{"compound": "Mn2Au(001)/Au(100) stack", "method": "r²SCAN+rVV10", "work of separation [J/m²]": 3.47, "shortest distance across [Å]": 2.65, "contact potential [eV]": -1.27}
{"compound": "HfH2(101)/Re(10-10) stack", "method": "r²SCAN+rVV10", "work of separation [J/m²]": 4.01, "shortest distance across [Å]": 1.81, "contact potential [eV]": -1.13}
{"compound": "PdCoO2(0001)/monoclinic MoO2(100) stack", "method": "r²SCAN+rVV10", "work of separation [J/m²]": 2.97, "shortest distance across [Å]": 1.98, "contact potential [eV]": 0.192}
{"compound": "YAs/GaAs(001) Schottky contact", "method": "r²SCAN with HSE06 band edges", "remark": "this method failed a lab check: a barrier's change between two contacts on one III–V crystal; this method failed a lab check: a barrier's change between two nitrides or other such compounds on Si or Ge", "electron barrier [eV]": 1.10, "hole barrier [eV]": 0.123}
{"compound": "F-43m AlAs(110) on Fm-3m MgSe(100)", "method": "r²SCAN+rVV10 with HSE06 band edges", "valence offset (film less substrate) [eV]": 1.41, "conduction offset (film less substrate) [eV]": 0.851}
{"compound": "cubic SrZrO3(110)/InP(110) stack", "method": "r²SCAN+rVV10", "work of separation [J/m²]": 1.34, "shortest distance across [Å]": 2.13, "interface dipole [eV]": -1.46}
{"compound": "PtS2/MoSTe bilayer", "method": "r²SCAN+rVV10 with HSE06 band edges", "remark": "this method failed a lab check: barrier for holes", "hole barrier from the lower sheet into the upper [eV]": 1.99}
{"compound": "Ge3Te2Se", "space_group": "P3m1", "method": "r²SCAN+rVV10", "density [g/cm³]": 5.96, "energy above competing phases [meV/atom]": 45, "cohesive energy [eV/atom]": 3.40}
{"compound": "Rb2Se3(010)/Bi2SiO5(100) stack", "method": "r²SCAN+rVV10 with HSE06 band edges", "valence offset (film less substrate) [eV]": 1.58, "conduction offset (film less substrate) [eV]": -0.611}
{"compound": "BaZrO3(100)/Cu3TaTe4(100) stack", "method": "r²SCAN+rVV10", "work of separation [J/m²]": 0.866, "shortest distance across [Å]": 1.84, "interface dipole [eV]": -1.09}
{"compound": "ErSb(100) on a CuGaTe2(110) substrate", "method": "r²SCAN+rVV10 with HSE06 band edges", "remark": "this method failed a lab check: a barrier's change between two metals on one substrate; 4f levels left out", "electron barrier [eV]": 0.841, "hole barrier [eV]": 0.359}
{"compound": "ZrMoP", "space_group": "P-62m", "method": "DFT (r2SCAN)", "volume [Å³/atom]": 16}
{"compound": "NbRu(101)/TiC(100) stack", "method": "r²SCAN+rVV10", "work of separation [J/m²]": 3.85, "shortest distance across [Å]": 2.14, "contact potential [eV]": -0.0754}
{"compound": "LiF(100)/SnF4(001) stack, fit 2", "method": "r²SCAN+rVV10 with HSE06 band edges", "valence offset (film less substrate) [eV]": 3.13, "conduction offset (film less substrate) [eV]": 9.44}
{"compound": "Fm-3m Au(100) on Pnma LaYO3(100)", "method": "r²SCAN+rVV10", "remark": "this method failed a lab check: work of separation", "work of separation [J/m²]": 1.13}
{"compound": "IrSi/CdTe(001) Schottky contact", "method": "DFT (r2SCAN)", "interface energy [J/m²]": 1.30}
{"compound": "Pm-3m SrTl(110) on P61 In2Se3(10-10)", "method": "r²SCAN+rVV10", "shortest distance across [Å]": 2.90, "interface dipole [eV]": -1.46}
{"compound": "Fm-3m Al(110) on F-43m ZnSe(110)", "method": "r²SCAN+rVV10 with HSE06 band edges", "remark": "this method failed a lab check: a barrier's change between two metals on one substrate", "electron barrier [eV]": 0.859, "hole barrier [eV]": 1.48, "measured": "Al on ZnSe: Schottky barrier for electrons 0.76 eV (300 K), Schottky barrier for holes 1.94 eV (interface Fermi level relative to valence band maximum)"}
{"compound": "ZrCuGe2", "space_group": "P4/nmm", "system": "(111) surface", "method": "DFT (r2SCAN)", "surface energy [J/m2]": 1.5}
{"compound": "Bi4O7(010)/NaHoS2(0001) stack", "method": "r²SCAN+rVV10", "work of separation [J/m²]": 1.44, "shortest distance across [Å]": 2.43, "interface dipole [eV]": 1.21}
{"compound": "Bi2Te3(0001)/CeO2(111) stack", "method": "r²SCAN+rVV10 with HSE06 band edges", "valence offset (film less substrate) [eV]": 1.71, "conduction offset (film less substrate) [eV]": -1.51}
{"compound": "junction between SrHfO3 and Ba0.5Pb0.5Hf0.75Ti0.25O3 on YInO3(001)", "method": "a dielectric-dependent hybrid+SOC", "remark": "this method failed a lab check: barrier for electrons", "electron barrier from the first layer into the second [eV]": -1.58}
{"compound": "GeSb2Te4(0001)/CuPN2(100) stack", "method": "r²SCAN+rVV10", "work of separation [J/m²]": 0.596, "shortest distance across [Å]": 2.55, "interface dipole [eV]": -0.563}
{"compound": "LaOCl/InSe bilayer", "method": "r²SCAN+rVV10 with HSE06 band edges", "electron barrier from the lower sheet into the upper [eV]": 1.91}